DFT results

Q: What does LC-ωPBE give for Cd3ZnS3Te (R3m, No. 160)?
A: The bulk modulus is 67 GPa.

Q: What does evGW0@r²SCAN give for MgCdS2 (R3m)?
A: The calculated band gap is 3.48 eV.

Q: What does PET-OMAD-S (machine-learned potential) give for VFe2Ga (Fm-3m, No. 225)?
A: The longitudinal speed of sound in a polycrystal is 6.720 km/s, the transverse speed of sound in a polycrystal is 3.710 km/s and the elastic Debye temperature is 549.4 K.

Task: estimate the TM result for Nb3SeTe8 (C2/m) (+1.12% shear strain between [100] and [010]).
Answer: calculated band gap 0.00 eV